DFT results

formula & system & theory & remark & adsorption energy difference from the bare surface (positive if weaker) [eV] \\
\hline
AlH(CH3) adsorbed on Al-terminated θ-CuAl2(001) precovered with 6.8 I per nm² & 1.46 nm² cell & optB88-vdW//rev-vdW-DF2 & the same calculation in rev-vdW-DF2 missed its lab check on clean surfaces; the surface itself rearranges; it binds differently on the clean surface & -0.30 \\
MoH2Cp2 adsorbed on Mo(110) precovered with 11.4 NH per nm² & 1.75 nm² surface supercell & r2SCAN+rVV10//rev-vdW-DF2 & the same calculation in rev-vdW-DF2 missed its lab check on clean surfaces; it may split as it lands; an adsorbate's ring lies on the surface, and has nearly left its metal; an adsorbed state may be short-lived; it binds differently on the clean surface & 4.08 \\
CH$_{3}$OH on CH$_{2}$CHCHCH$_{2}$-precovered Ru(0001) (2.0 CH$_{2}$CHCHCH$_{2}$/nm²) & 1.02 nm² surface supercell & RPBE//rev-vdW-DF2 & the same calculation in rev-vdW-DF2 missed its lab check on clean surfaces; it binds differently on the clean surface & 0.29 \\
NH2 adsorbed on Rh(211) precovered with 1.7 (EtCp) per nm² & 1.78 nm² cell & r2SCAN+rVV10//rev-vdW-DF2 & the same calculation in rev-vdW-DF2 missed its lab check on clean surfaces; the slab's lower magnetic state isn't used; the clean surface's cell may differ in width & 0.09 \\
H2O adsorbed on Ir(211) precovered with 1.6 (EtCp) per nm² & 1.82 nm² cell & rev-vdW-DF2 & this method missed its lab check on clean surfaces; the clean surface's cell may differ in width & 0.09 \\
SiH$_{3}$Cl on the Ni-precovered (7.8 atoms nm⁻²), Ni/Si-terminated NiSi(111) surface & 1.16 nm² surface supercell & optB88-vdW//rev-vdW-DF2 & the same calculation in rev-vdW-DF2 missed its lab check on clean surfaces; an adsorbed state may be short-lived; it may split as it lands; it binds differently on the clean surface & -0.92 \\
SiHCl$_{3}$ adsorbate on the CoSi(100) slab with mixed Co–Si termination and a pre-existing Cl adlayer of 8.5 atoms/nm² & 1.17 nm² surface supercell & optB88-vdW//rev-vdW-DF2 & the same calculation in rev-vdW-DF2 missed its lab check on clean surfaces; the surface itself rearranges; a pose with a barely broken bond is lower; an adsorbed state may be short-lived; it may split as it lands; it binds differently on the clean surface & 0.71 \\